## BaMg2Pb2 in P4/nmm, no. 129
HSE06 + SOC results
intrinsic thermopower at 300 K with a scattering rate proportional to the density of states: -33 μV/K

## PbS (lead sulfide) in Cmcm, no. 63
HSE06 + SOC results
intrinsic thermopower at 600 K with a scattering rate proportional to the density of states: -7 μV/K